DFT (LDA) gives TiPtCuAl (F-43m) a density of states within about 0.2 eV of the Fermi energy of 0.405 states/eV per atom and a mean Fermi speed of 2.592 10⁵ m/s.

DFT-r2SCAN gives a (001)-cut slab of ScSe$_2$ (about 10 Å thick) an ionisation energy of 5.4 eV.